cubic AlZnRhIr (F-43m), substitutional Ag impurity at the Rh site, substituted fraction x = 1/8; HSE06 (remark: doubtful); ΔE_sub: 1.74 eV
triclinic Cu2Au13 (P-1), substitutional In impurity at the Au site (site 6 of 7), substituted fraction x = 1/26; r²SCAN; ΔE_sub: -0.53 eV